Q: What does vdW-DF2 give for a La substitutional on Sr (LaSr) in SrCa₂Zn₂ (C2/m, monoclinic) (substituted fraction x = 1/5) (remark: doubtful: it includes the strain energy of another functional's geometry)?
A: The ΔE_sub is 0.12 eV.